SiMe3Cl adsorbed on a free sheet of graphene, intact molecule, surface coverage 0.77 nm^-2 / r2SCAN+rVV10 / shortest nonbonded distance from adsorbate H to surface C 2.73 Å